Simulation summary

Formula	Symmetry	System	Functional	Bader charge of Mn (in the lowest state) [e]	Magnetic moment of Mn (in the lowest state) [μB]	Relaxation volume (in the lowest state) [Å³]	Shortest Mn-N distance (in the lowest state) [Å]
tetragonal Ta4N5	I4/m, No. 87	diffusion of interstitial manganese	DFT (r2SCAN)	1.26	3.91	5.6	2.19